Calculated properties

According to r2SCAN, Ni2AlB2 [Cmmm, No. 65] has a net moment of 0.0 μB per atom.
According to r2SCAN, BaS2O6F2 [P-3m1, No. 164] has a net moment of 0.0 μB per atom.